We ran r2SCAN ΔSCF on r2SCAN+rVV10 geometries on a surface Hf atom (bonded to 5 O and N, and to O of the adsorbate; 1.2 Å below the adsorbate-free surface's top heavy atom) beside intact adsorbed EtOH on HfO2(001) (monoclinic, aminated, 3.8 bridging NH2 + 3.8 bridging OH per nm²) (coverage 0.95 per nm²) (remark: its lab check passed, but had no case like this; the surface is metastable, as it has a lower form; less sure for a transition metal in a compound) and found that its core-level Hf 4f7/2 binding-energy shift (relative to the substrate's own line) is -0.15 eV, its initial-state part of the Hf 4f7/2 shift (relative to the substrate's own line) is -0.31 eV and its final-state (screening) part of the Hf 4f7/2 shift (relative to the substrate's own line) is 0.16 eV.

When molybdenum replacing one tantalum atom 3.7 Å below the nitrogen-terminated (10-11) face of ε-phase TaN is calculated with r2SCAN+rVV10 on rescaled rev-vdW-DF2 geometries (remark: the same calculation in rev-vdW-DF2 missed its lab check on pure metals), the substitution energy (Mo taken from solid Mo, Ta returned to solid Ta) is 2.14 eV.